Ti4CoIrNi2Si4 (Pm) / PBE / Ir–neighbour distance averaged over the 4 closest atoms: 2.395 angstrom / Co–neighbour distance averaged over the 4 closest atoms: 2.352 angstrom